Computed values

ordered CdSe₀.₅Te₀.₅ in P3m1 by PBE+D3(BJ) => lowest ω_opt(Γ) (< 0 if imaginary) 25.29 1/cm
BN, isolated sheet, +2.4% biaxial strain in its plane by r2SCAN meta-GGA => lowest ω_opt(Γ) (< 0 if imaginary) 832.4 1/cm
VH₂ in Fm3̄m, on the lattice of TiH2 by DFT (PBE) => lowest ω_opt(Γ) (< 0 if imaginary) 908.6 1/cm
InGa2As3 in Imm2, +1.5% uniaxial strain along [001] by SevenNet-0 (machine-learned potential) => lowest ω_opt(Γ) (< 0 if imaginary) 63.69 1/cm
ordered In₀.₇₅Ga₀.₂₅N in Pm, +2.4% shear strain between [010] and [100] by GFN1-xTB (tight binding) => lowest ω_opt(Γ) (< 0 if imaginary) 67.40 1/cm
rock-salt SiC in Fm-3m, +2% biaxial strain in the (001) plane by GFN1-xTB (tight binding) => lowest ω_opt(Γ) (< 0 if imaginary) 124.8 1/cm
ordered MgS₀.₅Se₀.₅ in P4̄m2 by DFT-LDA => lowest ω_opt(Γ) (< 0 if imaginary) 96.88 1/cm
CdF₂, isolated sheet, +1.6% uniaxial strain along a shortest lattice vector by PET-OMat-S (machine-learned potential) => lowest ω_opt(Γ) (< 0 if imaginary) 229.2 1/cm
MnZrO3 in R3c by MACE-MPA-0 (machine-learned potential) => lowest ω_opt(Γ) (< 0 if imaginary) 115.2 1/cm
Zn₃SSeTe in P3m1 by SevenNet-0 (machine-learned potential) => lowest ω_opt(Γ) (< 0 if imaginary) -99.84 1/cm
1T-NiTe₂ in P3̄m1, -2% uniaxial strain along [0001] by DFT-LDA => lowest ω_opt(Γ) (< 0 if imaginary) 87.70 1/cm
VCoTe₄ in Cmmm by SevenNet-0 (machine-learned potential) => lowest ω_opt(Γ) (< 0 if imaginary) -34.23 1/cm
InYN₂ in P4/mmm by r2SCAN meta-GGA => lowest ω_opt(Γ) (< 0 if imaginary) 119.3 1/cm
ordered Si₀.₅Ge₀.₅ in Amm2, +2.4% biaxial strain in the (100) plane by Tersoff (force field) => lowest ω_opt(Γ) (< 0 if imaginary) 125.8 1/cm
ScGaInSb₃ in I4mm by MACE-MPA-0 (machine-learned potential) => lowest ω_opt(Γ) (< 0 if imaginary) 29.20 1/cm
Pd₂AuGe in Fm3̄m by PET-OMat-S (machine-learned potential) => lowest ω_opt(Γ) (< 0 if imaginary) 102.5 1/cm